Calculated properties

MnGa₂Te₃S [P1, triclinic] | r²SCAN+rVV10 | bulk over shear modulus 1.86 | longitudinal sound speed 3.47 km/s | transverse sound speed 1.94 km/s | mean sound speed 2.16 km/s | Debye temperature 210 K | minimum lattice thermal conductivity 0.44 W/(m K)
HfZrP [Pnma] | DFT (r2SCAN) | elastic constant (C11) 254 GPa | elastic constant (C12) 122 GPa | elastic constant (C13) 40.6 GPa | elastic constant (C22) 238 GPa | elastic constant (C23) 127 GPa | elastic constant (C33) 199 GPa
SrAu₂Zn₃ [C2/m, monoclinic] | DFT (r2SCAN) | formation energy -0.45 eV per atom
ThRuHg [Cmcm, orthorhombic] | DFT (r2SCAN) | states at the Fermi level per eV per atom of its element (Th 6d) 0.45 | states at the Fermi level per eV per atom of its element (Th 5f) 0.16 | states at the Fermi level per eV per atom of its element (Ru 4d) 0.39 | states at the Fermi level per eV per atom of its element (Hg 5d) 0.007